DFT results

At the r2SCAN meta-GGA level, HfMnRuPt [F-43m] shows an average atomic basin volume of hafnium from Bader analysis of 12.1 Å^3, an average atomic basin volume of manganese from Bader analysis of 11.1 Å^3, an average atomic basin volume of ruthenium from Bader analysis of 18.9 Å^3 and an average atomic basin volume of platinum from Bader analysis of 21.9 Å^3.
According to r2SCAN meta-GGA, YGa3Si [#12] has a 11 component of the elastic stiffness tensor in Voigt notation of 114 GPa, a 12 component of the elastic stiffness tensor in Voigt notation of 51.0 GPa, a 13 component of the elastic stiffness tensor in Voigt notation of 39.3 GPa, a 22 component of the elastic stiffness tensor in Voigt notation of 104 GPa, a 23 component of the elastic stiffness tensor in Voigt notation of 47.9 GPa and a 33 component of the elastic stiffness tensor in Voigt notation of 156 GPa.
At the r2SCAN meta-GGA level, Y2AgGe [P21/m] shows a per-atom electron population of the occupied Y(4d) states of 2.0, a mean energy of the filled yttrium 4d states measured from the Fermi level of -2.03 eV, a per-atom electron population of the occupied Ag(4d) states of 9.7, a mean energy of the filled silver 4d states measured from the Fermi level of -5.52 eV, a per-atom electron population of the occupied Ge(4s) states of 1.4 and a mean energy of the filled germanium 4s states measured from the Fermi level of -8.66 eV.
At the r2SCAN meta-GGA level, Sr6PdAu5 [#65] shows an average volume per atom of 27.2 Å3/atom.
At the r2SCAN meta-GGA level, MgZnSn [F-43m] shows a bandgap calculated with spin–orbit coupling (SOC) of 0.00 eV.
At the r2SCAN meta-GGA level, Bi2MgPtO6 [#14] shows a ΔE_f of -1.44 eV/atom.
At the r2SCAN+rVV10 level, Sr3As2F [#15] shows a conduction-band effective mass at 9° from [101] of 0.63 mₑ, an electron mass 24° off the a-axis of 2.6 mₑ and an electron effective mass along b of 15 mₑ.
According to r2SCAN meta-GGA, SrAu2Zn4 [P42/mnm] has a 11 component of the elastic stiffness tensor in Voigt notation of 85.2 GPa, a 12 component of the elastic stiffness tensor in Voigt notation of 73.8 GPa, a 13 component of the elastic stiffness tensor in Voigt notation of 76.0 GPa, a 33 component of the elastic stiffness tensor in Voigt notation of 121 GPa, a 44 component of the elastic stiffness tensor in Voigt notation of 30.3 GPa and a 66 component of the elastic stiffness tensor in Voigt notation of 27.7 GPa.